Simulation summary

r2SCAN+rVV10 predicts that the reaction HfCl4 → HfCl3* + Cl* at a full inhibitor layer of butyl(dimethylamino)dimethylsilane (bound by SiMe2(nBu)(NMe2) → SiC8H20N* + ½ H2; 2.0 per nm²) on clean W(110) surface (1.48 nm² cell) (remark: not checked against measurements; the inhibitors move aside, over an unknown barrier) has a reaction energy with the products still adsorbed, referenced to the separated reactants of -1.77 eV. rev-vdW-DF2 gives the reaction Al(iPr-amd)(CH3)* → Al(CH3)* + iPr-amd* on Cu(111) (iPr-amd: N,N'-diisopropylacetamidinate) (remark: this method puts whole depositions too far uphill) a reaction energy E_rxn, non-interacting separate adsorbates of 1.07 eV. HSE06-D3(BJ)//r2SCAN+rVV10 gives the reaction [C8H10O2Si]H* + RuO4 → [C8H10O2Si]ORuO2(OH)* at a full inhibitor layer of trimethoxy(phenyl)silane (bound by SiPh(OMe)3 + H* → SiC8H11O2* + CH4O; 2.1 per nm²) on amorphous SiO2 with 4.1 OH per nm² (1.45 nm² cell) (remark: not checked against measurements; one patch of a glass that a learned potential made; the slab has a lower form) a reaction energy with the products still adsorbed, referenced to the separated reactants of -2.36 eV. RPBE//rev-vdW-DF2 predicts that the reaction MoO2F2* → MoOF2* + O* on Mo(110) (remark: this method puts whole depositions too far uphill) has a reaction energy E_rxn, non-interacting separate adsorbates of -0.38 eV. r2SCAN+rVV10//rev-vdW-DF2 predicts that the reaction Ru(acac)* → Ru* + acac* on Ru/Si-terminated CsCl-type RuSi(110) (acac: acetylacetonate) (remark: this method puts whole depositions too far uphill) has a reaction energy E_rxn, non-interacting separate adsorbates of 0.63 eV. RPBE//rev-vdW-DF2 gives H atom transfer from adsorbed SiH4 to the Si-terminated NbSi2(10-12) surface, leaving SiH3* (remark: not checked against measurements) a reaction energy E_rxn, non-interacting separate adsorbates of -0.50 eV. RPBE//r2SCAN+rVV10 gives the reaction BH3(g) → BH2* + H* (dissociative adsorption; BH2 goes to the C atom and H to the Si atom) at the two atoms of one dimer (bare Si and bare C) on 2×1 reconstruction of the clean Si(001) surface (2.36 nm² cell) (remark: not checked against measurements) a reaction energy from separated reactants to product of -2.06 eV. rev-vdW-DF2 predicts that the reaction AlClF2* → AlF2* + Cl* on Al/Ni-terminated NiAl(110) (remark: this method puts whole depositions too far uphill) has a reaction energy E_rxn, non-interacting separate adsorbates of 0.42 eV. ωB97M-V//r2SCAN+rVV10 gives the reaction Si-H* + Mo(NMe2)4 → Si-NMe2* + MoH(NMe2)3 (Mo(NMe2)4 = tetrakis(dimethylamido)molybdenum) on Si(100)-(2×1) with H-Si-Si-H surface dimers (one H per dimer atom) (1.18 nm² cell) (remark: not checked against measurements) an energy of the separated products relative to the separated reactants of 0.27 eV. rev-vdW-DF2 predicts that the carbon-depositing step CH3C(C)CHC(C)C* → CH3C(C)CHCC* + C* on the (0001) face of ruthenium (remark: not checked against measurements) has a reaction energy E_rxn, non-interacting separate adsorbates of -0.19 eV. optB88-vdW//r2SCAN+rVV10 gives the reaction Hf(NMe2)4 → C8H23HfN4* + H* (by C-H scission; Hf(NMe2)4 = tetrakis(dimethylamido)hafnium) on disordered RuO2 layer on Ru(0001), with 3.8 OH per nm² (a model of ruthenium's native oxide) (1.57 nm² cell) (remark: not checked against measurements; its electronic state is in doubt; one patch of a glass that a learned potential made; other bonds change too) an energy change from isolated reactants to adsorbed products, surface annealed of -3.09 eV. r2SCAN+rVV10//rev-vdW-DF2 gives the elementary step SiBr3* → SiBr2* + Br* on the Si-terminated (210) surface of TiSi (cell with b < c < a) (remark: not checked against measurements) a reaction energy E_rxn, non-interacting separate adsorbates of -0.16 eV. rev-vdW-DF2 gives the reaction AlH(N(CH3)2)2* → Al(N(CH3)2)2* + H* on Al-terminated Al3Ti(110) (remark: this method puts whole depositions too far uphill) a reaction energy E_rxn, non-interacting separate adsorbates of 0.11 eV. optB88-vdW//rev-vdW-DF2 gives CH3OH* → CH3O* + H* on Al/Co-terminated CoAl(110) (remark: not checked against measurements) a reaction energy E_rxn, non-interacting separate adsorbates of -1.25 eV. r2SCAN+rVV10 predicts that the reaction In (adatom) + Ga (top layer) → In (top layer) + Ga (adatom) (an adatom's exchange into the top layer) on clean GaN(11-20) surface (1.14 nm² cell) (remark: not checked against measurements) has a reaction energy (ΔE_rxn) of 1.30 eV. rev-vdW-DF2 gives cleavage of fluorine from surface-bound CF3CCHC(CF2)O, with CF2CCHC(CF2)O and F both staying adsorbed, on θ-CuAl2(001) terminated by aluminum (remark: not checked against measurements) a reaction energy E_rxn, non-interacting separate adsorbates of -1.28 eV.